{"formula": "KLi₂MoF₆", "sg": "C2, monoclinic", "xc": "r2SCAN+U shifted to the HSE06 gap", "refractive index at long wavelengths": 1.44, "electronic permittivity": 2.08, "refractive index at 589 nm": 1.45, "birefringence at long wavelengths": 0.010, "birefringence at 589 nm": 0.011, "Abbe number": 68}
{"formula": "GdScSi", "sg": "I4/mmm, tetragonal", "xc": "r2SCAN", "unscreened plasma energy of free electrons [eV]": 2.29, "least unscreened plasma energy over polarisations [eV]": 1.55, "lowest plasmon [eV]": 14.37, "sunlight absorbed by an opaque piece [%]": 53, "daylight through a 10 nm film [%]": 28, "width of hyperbolic range [eV]": 0.00}
{"formula": "SrIrPtGa2", "sg": "P4/nmm", "xc": "r2SCAN", "shear modulus [GPa]": 37.9, "Young's modulus [GPa]": 102, "Poisson ratio": 0.35, "density [g/cm³]": 10.5, "hydrostatic bulk modulus [GPa]": 113, "universal anisotropy index": 0.12}
{"formula": "Na₂MnF₅", "sg": "P2₁/c, monoclinic", "xc": "HSE06", "theoretical least direct gap [eV]": 4.07}
{"formula": "La4Pt3Cu", "sg": "Pm", "xc": "r2SCAN", "width of hyperbolic range [eV]": 0.00, "mean interband ε2 from 800 to 2500 nm": 36}
{"formula": "RbAgH₂Br₄", "sg": "I222, orthorhombic", "xc": "r2SCAN+rVV10", "quadrupole coupling size (Br) [MHz]": 183, "highest NQR line (Br) [MHz]": 96.9}
{"formula": "Mg₃Ag₂Au₂", "sg": "C2/m, monoclinic", "xc": "r2SCAN", "mean Bader basin volume (Mg) [Å³]": 6.0, "mean Bader basin volume (Ag) [Å³]": 23.4, "mean Bader basin volume (Au) [Å³]": 29.6}
{"formula": "K₃TeO₃F₃", "sg": "R3, rhombohedral", "xc": "HSE06", "theoretical band gap [eV]": 4.73}
{"formula": "Sc₄SnSbO", "sg": "Cmcm, orthorhombic", "xc": "r2SCAN", "mean Bader basin volume (Sc) [Å³]": 12.4, "mean Bader basin volume (Sn) [Å³]": 39.5, "mean Bader basin volume (Sb) [Å³]": 39.1, "mean Bader basin volume (O) [Å³]": 12.6}
{"formula": "RbGeVSe₃", "sg": "P2₁/m, monoclinic", "xc": "r2SCAN+rVV10", "quadrupole coupling size (Ge) [MHz]": 44.2, "highest NQR line (Ge) [MHz]": 7.34, "field gradient Vzz (V) [×10²¹ V/m²]": 3.34, "field gradient's asymmetry (V)": 0.31, "quadrupole coupling size (V) [MHz]": 4.20, "highest NQR line (V) [MHz]": 0.892}
{"formula": "Zr₂AsSe₆", "sg": "C2/m, monoclinic", "xc": "r2SCAN+rVV10", "shear modulus [GPa]": 12.6, "Young's modulus [GPa]": 33.4, "Poisson ratio": 0.33, "density [g/cm³]": 5.31, "hydrostatic bulk modulus [GPa]": 25.3, "universal anisotropy index": 10}
{"formula": "Ba2Au2SbAs", "sg": "P-6m2", "xc": "r2SCAN+rVV10", "mean Bader charge (Ba) [e]": 1.36, "mean Bader charge (Au) [e]": -0.73, "mean Bader charge (Sb) [e]": -0.49, "mean Bader charge (As) [e]": -0.78}